{"formula": "In3VO6", "sg": "R-3", "case": "(11-20) surface", "xc": "r2SCAN", "E_surf [J m⁻²]": 0.99}
{"formula": "rock-salt TiO", "case": "(311) facet", "xc": "PBEsol", "remark": "perhaps lowered by a distortion", "E_surf [J m⁻²]": 0.86}
{"formula": "C40 CrSi2", "sg": "P6222", "case": "(11-21) surface, no spin", "xc": "r2SCAN", "E_surf [J m⁻²]": 2.16}
{"formula": "SrPdPtAs2", "sg": "P21/c", "case": "(30-2) surface", "xc": "r2SCAN+rVV10", "E_surf [J m⁻²]": 0.92}
{"formula": "CuInAl4S8", "sg": "F-43m", "case": "(311) surface", "xc": "r2SCAN", "remark": "may be polar", "E_surf [J m⁻²]": 0.68}
{"formula": "tetragonal Y₁₁Ge₁₀", "sg": "I4/mmm", "case": "(111) facet", "xc": "r2SCAN", "E_surf [J m⁻²]": 1.24}
{"formula": "BaRhPb", "sg": "Pnma", "case": "(210) surface", "xc": "r2SCAN+rVV10", "E_surf [J m⁻²]": 0.78}
{"formula": "double perovskite AgCs₂AsCl₆", "sg": "Fm-3m", "case": "(111) facet", "xc": "r2SCAN+rVV10", "E_surf [J m⁻²]": 0.31}
{"formula": "hexagonal RhMg₂Si", "sg": "P6₃/mmc", "case": "(0001) facet", "xc": "r2SCAN", "E_surf [J m⁻²]": 0.83}
{"formula": "monoclinic Al₂Cu₂TeSe₃", "sg": "C2", "case": "(20-1) facet", "xc": "r2SCAN", "E_surf [J m⁻²]": 0.43}
{"formula": "Ca3Ag4Al7", "sg": "C2/m", "case": "(001) surface", "xc": "r2SCAN", "E_surf [J m⁻²]": 0.98}
{"formula": "orthorhombic CoVNb", "sg": "Amm2", "case": "(101) facet", "xc": "r2SCAN", "E_surf [J m⁻²]": 2.87}
{"formula": "trigonal Co₅Fe", "sg": "P-3m1", "case": "(10-10) facet", "xc": "r2SCAN", "E_surf [J m⁻²]": 2.73}
{"formula": "tetragonal MgCu₂GeTe₄", "sg": "I-42m", "case": "(112) facet", "xc": "r2SCAN", "remark": "may be polar", "E_surf [J m⁻²]": 0.40}
{"formula": "orthorhombic Rh₂Ni", "sg": "Immm", "case": "(001) facet", "xc": "r2SCAN", "E_surf [J m⁻²]": 2.35}
{"formula": "trigonal Ga₃SiCN₃", "sg": "P3m1", "case": "(11-21) facet", "xc": "r2SCAN", "remark": "may be polar", "E_surf [J m⁻²]": 2.52}